First-principles data

| Formula | Symmetry | Functional | Mean atomic volume [A^3/atom] |
|---|---|---|---|
| AlInO3 | P63/mmc | MACE-MPA-0 (machine-learned potential) | 11 |